Simulation summary

When Hf2TiGe [Cmcm] is calculated with WC, the DOS near E<sub>F</sub> (about ±0.2 eV) is 0.818 states/eV per atom.